Calculations on Ba2MnV2O7 (P-421m) with DFT (r2SCAN) yield a density of 4.50 g/cm^3, an E$_{compound}$ − E$_{competing}$ phases of 94 meV/atom and a cohesive energy of 5.81 eV per atom. Calculations on Co2FeSb3O12 (P21/c) with r2SCAN+U yield an E$_f$ of -1.53 eV per atom.